When Pb₄GaTaO₈ [Cmmm] (under 2 GPa) is calculated with MACE-MPA-0+D3(BJ) (machine-learned potential), the average volume per atom is 14.4 Å³/atom.
We ran HSE06 on rhombohedral double perovskite Ba₂BiTaO₆ (under 4 GPa) and found that its volume strain ε_V is -2.717 %.
When Ca₂CdPSb [Cmc2₁] (+1% [100] uniaxial strain) is calculated with PBEsol (remark: doubtful), the effective mass of electrons is 0.17 m_e.
We ran r²SCAN+D3(BJ) on NiNO₂F₆ [Cmmm] (with the lattice vectors of PtNO₂F₆) and found that its spin polarisation in the vicinity of the Fermi level is -96.78 % and its max. atomic spin moment m_s is 0.288 μB.
When Rb₂UBr₆ [Fm-3m] is calculated with PET-OMat-S (machine-learned potential), the average volume per atom is 39.5 Å³/atom.
We ran SG4 on In₇N₃As₃Sb [Imm2] and found that its density of states within about 0.4 eV of the Fermi energy is 0.162 states/eV per atom.
When BeCuGaS₃ [Cc] is calculated with MS1 (remark: doubtful: it includes the strain energy of another functional's geometry), the formation enthalpy is -0.74 eV atom⁻¹.
We ran LDA on ZrVN₂ [P3m1] and found that its density of states within about 0.4 eV of the Fermi energy is 0.615 states/eV per atom.
When Mg2BeCd3Te6 [P3m1] is calculated with PBEsol, the incompressibility is 41 GPa.
We ran OFR2 on Pt₂CoAl₃ [P4/mmm] (remark: doubtful: it includes the strain energy of another functional's geometry) and found that its formation enthalpy is -0.81 eV atom⁻¹.
We ran SevenNet-l3i5 (machine-learned potential) on BaTiAs₂ [P6₃/mmc] and found that its G_H is 23.73 GPa, its E_Hill is 63.11 GPa, its C11 is 87.45 GPa, its C12 is 48.20 GPa, its C13 is 49.81 GPa and its C33 is 85.55 GPa.
When Mn₄Pd₄Pt₅ [I4/m] is calculated with SCAN+rVV10, the magnetic moment is 1.40 μ_B/atom.
When Cs3RbOCl2 [Immm] is calculated with LDA, the average volume per atom is 34.6 Å³/atom.
Measurements on unstrained Mg3P2 (Ia-3) find a band gap of 1.6 eV (approximate value). We ran mBEEF on Mg₃P₂ [C2/m] (biaxially strained by -1.6% in the (001) plane) and found that its computed band gap E_g is 1.97 eV.
When Cu₂InGa₄ [C2/m] (biaxially strained by +3% in the (100) plane) is calculated with LDA, the density of states within about 0.2 eV of the Fermi energy is 0.347 states/eV per atom.
We ran PBEsol on Pb₂ZnGe₂O₇ [P-42₁m] (under 9 GPa) and found that its average volume per atom is 13.7 Å³/atom.